The (101) surface of Mg2Au3Bi (P4/mmm) (15.8 Å film) was studied in r²SCAN, where its vacuum work function equals 3.9 eV.
The (11-20) face of Sc$_2$InS (scandium indium sulfide) (#166) (3.5 Å thin film) was studied in r2SCAN+D3(BJ), where its vacuum work function equals 3.5 eV.
Within PBEsol, the (001) surface of Ta4Mo3 (C2/m) (14.1 Å film) is found to have a vacuum work function of 4.0 eV.
the intermetallic NbW$_2$(10-10) surface (#164) (7.8 Å thin film) was studied in r²SCAN, where its vacuum work function equals 3.9 eV.
the intermetallic Au$_2$Bi$_3$(0001) surface (#194) (6.7 Å thin film) was studied in LDA, where its vacuum work function equals 4.5 eV.
the intermetallic Zr$_3$Ti$_2$Zn(110) surface (#123) (6.4 Å thin film) was studied in LDA, where its vacuum work function equals 4.1 eV.
Within HSE06, the intermetallic Co$_2$Pd$_3$Ni(11-20) surface (#156) (3.9 Å thin film) is found to have a vacuum work function of 4.4 eV.
the intermetallic TiVAl$_2$(100) surface (#139) (7.7 Å thin film) was studied in r²SCAN, where its vacuum work function equals 4.2 eV.
A (010) film of BaSr2Ga2Si2 (about 12 Å thick (on the ordered crystal's own axes), with Ca for the outermost Ba) was studied in HSE06, where its vacuum work function equals 3.4 eV.
Within r²SCAN, the intermetallic TiNb$_3$(110) surface (#225) (13.8 Å thin film) is found to have a vacuum work function of 4.5 eV.
Within HSE06, the (001) surface of Ni5Ga6 (Immm) (17.8 Å film) is found to have a vacuum work function of 4.7 eV.
Within r²SCAN, the intermetallic ZrTi$_2$Ni$_9$(0001) surface (#166) (18.7 Å thin film) is found to have a vacuum work function of 5.0 eV.
Within vdW-DF, the (110) surface of Sc3RhCo2 (P4/mmm) (8.8 Å film) (remark: doubtful) is found to have a vacuum work function of 3.5 eV.
Within LDA, the (110) surface of AgSnBi (I4mm) (11.9 Å film) is found to have a vacuum work function of 4.4 eV.
the intermetallic Ca$_4$ZnAl(110) surface (#123) (13.0 Å thin film) was studied in WC, where its vacuum work function equals 3.0 eV.
Within PBEsol, the intermetallic Y$_2$Co$_2$Zn(100) surface (#71) (8.1 Å thin film) is found to have a vacuum work function of 3.5 eV.
Within r²SCAN, the (110) face of Sc$_3$PdO (scandium palladium oxide) (#63) (12.7 Å thin film) is found to have a vacuum work function of 3.3 eV.
The (100) face of HfTiB$_4$ (hafnium titanium boride) (#119) (9.5 Å thin film) was studied in LDA, where its vacuum work function equals 4.8 eV.
the Hf$_4$InC$_2$Sb(11-20) surface (#187) (6.7 Å thin film) was studied in HSEsol, where its vacuum work function equals 3.7 eV.
Within r²SCAN, the (100) face of SrLaNiO$_4$ (strontium lanthanum nickel oxide) (#107) (9.5 Å thin film) is found to have a vacuum work function of 3.8 eV.
the intermetallic MgY$_2$Cu$_2$(100) surface (#127) (11.4 Å thin film) was studied in r2SCAN+SOC, where its vacuum work function equals 3.2 eV.
Within r²SCAN, the (001) face of Ag$_3$Te$_2$ (silver telluride) (#113) (20.5 Å thin film) is found to have a vacuum work function of 5.2 eV.
Within r2SCAN+rVV10, the dinickel boride(001) surface (#62) (6.2 Å thin film) is found to have a vacuum work function of 4.9 eV.
A (100) film of intermetallic NbIr$_2$Cu (film thickness ca. 8 Å, Miller indices {110} referred to the underlying tetragonal lattice) was studied in vdW-DF3-opt1, where its vacuum work function equals 4.8 eV.
The (100) face of Hf$_2$TaGe$_2$ (hafnium tantalum germanide) (#127) (10.3 Å thin film) was studied in PBEsol, where its vacuum work function equals 4.1 eV.
The (010) face of Sc$_5$S$_6$ (scandium sulfide) (#12) (5.4 Å thin film) was studied in r²SCAN, where its vacuum work function equals 3.4 eV.
A (001) film of intermetallic LaAuIn (thickness: approx. 12 Å, indexing: ordered cell, substitution: Sr for outermost La) was studied in AM05, where its vacuum work function equals 1.9 eV.
the PtGeTe(010) surface (#29) (12.6 Å thin film) was studied in rev-vdW-DF2 (remark: doubtful), where its vacuum work function equals 5.1 eV.
Within r2SCAN+SOC, the intermetallic LaRh$_4$Sn$_6$(001) surface (#121) (4.8 Å thin film) is found to have a vacuum work function of 4.6 eV.
Within PBEsol, a (010) film of CrIrNi (about 8 Å thick (on the ordered crystal's own axes), with W for the outermost Cr) is found to have a vacuum work function of 5.3 eV.
A sheet of TaW$_2$S$_3$Se$_3$ (#8) (1-layer slab) was studied in HSE06+D3(BJ) (remark: doubtful), where its vacuum work function equals 5.4 eV.
Within HSE06, the intermetallic MgScAu$_2$(110) surface (#225) (11.7 Å thin film) is found to have a vacuum work function of 3.9 eV.